| compound | space group | method | remark | hole eff. mass (directional harmonic avg.) [mₑ] |
|---|---|---|---|---|
| Mg₂HgZn₃O₆ | P3m1, No. 156 | r²SCAN | doubtful: the gap is so narrow that the bands may be inverted | 0.602 |